{"formula": "Hf5ZrSi3", "sg": "Amm2", "xc": "DFT-PBEsol", "bulk modulus [GPa]": 145}
{"formula": "Hf5Ti2C7", "sg": "P-1", "case": "O substituting for C (site 2 of 4), 1 in 14", "xc": "HISS", "density of states within about 0.4 eV of the Fermi energy [states/eV per atom]": 0.104}
{"formula": "Pd2InAl", "sg": "P4/mmm", "case": "(110) surface, 13.0 Å film", "xc": "HISS", "calculated band gap Eg [eV]": 0.0}
{"formula": "titanium germanide Ti2Ge", "sg": "P63/mmc", "case": "(11-20) surface plane, 13.4 Å film", "xc": "r2SCAN+D3(BJ)+SOC", "surface energy [J m-2]": 2.2}
{"formula": "manganese ruthenium rhodium germanide MnRuRhGe", "sg": "F-43m", "xc": "DFT-PBEsol", "density of states within about 0.4 eV of the Fermi energy [states/eV per atom]": 0.545, "spin polarization around the Fermi energy [%]": 86.71, "largest local magnetic moment (spin contribution) [μB]": 3.311}
{"formula": "Au3In4Sn2 intermetallic", "sg": "I-4m2", "case": "(100) surface plane, 9.3 Å film", "xc": "DFT-r2SCAN", "surface energy [J m-2]": 0.6}
{"formula": "CuAsO2", "sg": "P-1", "xc": "HSE06+D3(BJ)", "calculated band gap Eg [eV]": 2.4}
{"formula": "TaRuCo2 intermetallic", "sg": "I4/mmm", "case": "(100) surface plane, 3.7 Å film", "xc": "DFT-PBEsol", "surface energy [J m-2]": 3.1}
{"formula": "Ru6Y4SiGe9", "sg": "P1", "case": "middle pair", "xc": "DFT-PBEsol", "remark": "doubtful: the reference from which the result counts may be unsound", "defect pairing energy (negative when pairing is favourable) [eV]": -0.003}
{"formula": "potassium bismuth sulfide KBiS2", "sg": "P-3m1", "case": "(11-20) surface plane, 8.1 Å film", "xc": "DFT-HSE06", "valence band maximum below the vacuum level [eV]": 5.0}
{"formula": "FePt2Ni intermetallic", "sg": "P4/mmm", "case": "iron-site indium, 1 in 8", "xc": "DFT-HSE06", "substitution energy E_sub [eV]": -0.1}
{"formula": "HfPtPdCu intermetallic", "sg": "I-4m2", "case": "(100) surface plane, 4.0 Å film", "xc": "DFT-HSE06", "calculated band gap Eg [eV]": 0.0}
{"formula": "Mg3PdAu intermetallic", "sg": "Cmcm", "case": "(001) surface plane, 9.4 Å film", "xc": "DFT-r2SCAN", "mean NN distance [Å]": 2.697, "distance between the top and bottom atomic planes of the slab [Å]": 7.293, "min. internuclear distance [Å]": 2.594}
{"formula": "Sc2Au3Ag intermetallic", "case": "(110) film, about 12 Å thick, with Li for the outermost Ag", "xc": "DFT-r2SCAN", "vacuum work function [eV]": 4.1}
{"formula": "Ge5SeS5", "sg": "P1", "xc": "DFT-r2SCAN", "remark": "doubtful: it includes the strain energy of another functional's geometry", "enthalpy of mixing ΔH_mix from the C2/m end members Ge5Se6 and Ge5S6 [meV atom⁻¹]": 2.915}
{"formula": "InAlAsSb", "sg": "Pmn21", "case": "(100) surface, 6.5 Å film", "xc": "DFT-PBEsol", "calculated minimum direct band gap [eV]": 1.133}
{"formula": "NiAs-type CuSn", "case": "tin-site silver, 1 in 16", "xc": "vdW-DF-C09", "density of states within about 0.4 eV of the Fermi energy [states/eV per atom]": 0.323}
{"formula": "thallium mercury chloride TlHgCl3", "sg": "Pnma", "case": "(001) surface plane, 13.9 Å film", "xc": "MS1", "valence band maximum below the vacuum level [eV]": 6.5}
{"formula": "α-Ga2O3", "sg": "R-3c", "xc": "B1WC", "calculated widest band gap in the vicinity of the Fermi level [eV]": 4.349, "calculated gap between the highest occupied and lowest unoccupied levels [eV]": 4.349, "measured": "band gap = 5.1 eV (α, corundum)"}
{"formula": "MgPt4PdSb", "sg": "P4/mmm", "case": "neutral Pt vacancy, 28-atom cell", "xc": "MVS", "density of states within about 0.4 eV of the Fermi energy [states/eV per atom]": 0.375}
{"formula": "Mg5Au3", "sg": "I4/mcm", "case": "(101) surface, 11.9 Å film", "xc": "DFT-PBEsol", "density of states within about 0.2 eV of the Fermi energy [states/eV per atom]": 0.352}
{"formula": "BiSF", "case": "sulfur-site oxygen in a sheet, 8.33% O", "xc": "DFT-PBEsol", "remark": "doubtful", "valence band maximum below the vacuum level [eV]": 7.0}
{"formula": "thortveitite (Sc2Si2O7)", "sg": "C2/m", "xc": "SCAN", "calculated widest band gap in the vicinity of the Fermi level [eV]": 4.935, "calculated gap between the highest occupied and lowest unoccupied levels [eV]": 4.935}
{"formula": "Mg2Zn4Se4STe", "sg": "Cm", "xc": "r2SCANh", "remark": "doubtful: it includes the strain energy of another functional's geometry", "enthalpy of mixing ΔH_mix from the Cm end members Mg2Zn4Se5Te and Mg2Zn4S5Te [meV atom⁻¹]": 2.909}
{"formula": "(010)-oriented Ga surface", "sg": "Cmcm", "case": "16.0 Å film", "xc": "TM", "remark": "doubtful: it includes the strain energy of another functional's geometry", "surface energy [J m-2]": 0.9, "measured": "Ga (Cmce): mean surface energy = 0.767 J/m² (283 to 293 K)"}
{"formula": "ZnTi4GeC2", "sg": "P-6m2", "case": "carbon-site nitrogen, 1 in 8", "xc": "SevenNet-0 (machine-learned potential)", "substitution energy E_sub [eV]": -1.7}
{"formula": "MgLa2Al intermetallic", "sg": "Fm-3m", "case": "(110) surface plane, 10.8 Å film", "xc": "DFT-PBEsol", "surface energy [J m-2]": 0.9}
{"formula": "Sc2HfIr2 intermetallic", "sg": "P-3m1", "case": "neutral boron interstitial, 45-atom cell, from the pure elements", "xc": "DFT-r2SCAN", "E_f [eV]": 1.1}
{"formula": "scandium indium nitride Sc2InN3", "sg": "Pmmm", "case": "neutral indium vacancy, 24-atom cell", "xc": "DFT-r2SCAN", "average displacement of first-nearest-neighbor atoms away from the defect site [Å]": 0.105, "displacement d_max of the most displaced host atom [Å]": 0.125}
{"formula": "Nb6PtGa", "sg": "I4/mmm", "case": "(100) surface, 4.8 Å film", "xc": "HSE12s", "calculated band gap Eg [eV]": 0.0}
{"formula": "InZnPd2Pt4Mg8", "sg": "P2/m", "xc": "DFT-HSE06", "calculated band gap Eg [eV]": 0.0}
{"formula": "CaZn2Sn2 intermetallic", "sg": "Fmmm", "xc": "rev-vdW-DF2", "density of states within about 0.4 eV of the Fermi energy [states/eV per atom]": 0.243}